DFT results

1. cubic antiperovskite MgCNi$_{3}$, +1.6% axial strain in the [001] direction: GGA-PBE density of states N(E) averaged over approximately E$_{F}$ ± 0.2 eV 0.881 states/eV per atom, E$_{strained}$ − E$_{unstrained}$ 2.190 meV/atom, axial stress under uniaxial loading (tensile positive) 3.959 GPa
2. SiGe (Pmma, no. 51), +3% (010) biaxial strain, out-of-plane dimension fixed: MACE-MPA-0 (machine-learned potential) E$_{strained}$ − E$_{unstrained}$ 21.54 meV/atom, average in-plane stress (σ$_{xx}$ + σ$_{yy}$)/2 (tensile > 0) 4.924 GPa